Calculated properties

PBE0 run on rhombohedral lanthanum aluminate, defect pair of nitrogen replacing oxygen and strontium replacing lanthanum (N_O–Sr_La) (remark: the host may rearrange around N_O–Sr_La(+1)) finished: metastable (1+/0) donor level above the valence band = 1.96 eV